At the scalar-relativistic Hartree-Fock level, an isolated H⁰–La⁰ atom pair (lowest state found, E(AB) − E(A) − E(B)) (remark: not checked against measurements) shows an interaction energy (0.25 Å apart) of 751.0 eV, an interaction energy (0.3 Å apart) of 504.0 eV, an interaction energy (0.35 Å apart) of 352.6 eV, an interaction energy (0.4 Å apart) of 256.8 eV, an interaction energy (0.45 Å apart) of 193.4 eV and an interaction energy (0.5 Å apart) of 149.3 eV.

According to scalar-relativistic Hartree-Fock, an isolated Ag⁰–Hg⁰ atom pair (lowest state found, E(AB) − E(A) − E(B)) (remark: not checked against measurements) has an interaction energy (0.4 Å apart) of 8332.0 eV, an interaction energy (0.45 Å apart) of 5809.4 eV, an interaction energy (0.5 Å apart) of 4180.3 eV, an interaction energy (0.6 Å apart) of 2325.0 eV, an interaction energy (0.7 Å apart) of 1343.6 eV and an interaction energy (0.8 Å apart) of 795.1 eV.

At the scalar-relativistic MP2 level, an isolated Co⁰–Hg⁰ atom pair (lowest state found, E(AB) − E(A) − E(B)) (remark: not checked against measurements; less sure, as one determinant describes the pair poorly) shows an interaction energy (0.9 Å apart) of 277.3 eV, an interaction energy (1 Å apart) of 174.9 eV, an interaction energy (1.1 Å apart) of 113.2 eV and an interaction energy (1.5 Å apart) of 19.93 eV.

According to scalar-relativistic LDA, an isolated Ti⁰–Fe⁰ atom pair (lowest state found, E(AB) − E(A) − E(B)) (remark: not checked against measurements) has an interaction energy (0.5 Å apart) of 1037.8 eV, an interaction energy (0.6 Å apart) of 522.5 eV, an interaction energy (0.7 Å apart) of 271.8 eV, an interaction energy (0.8 Å apart) of 147.1 eV, an interaction energy (0.9 Å apart) of 81.15 eV and an interaction energy (1 Å apart) of 43.45 eV.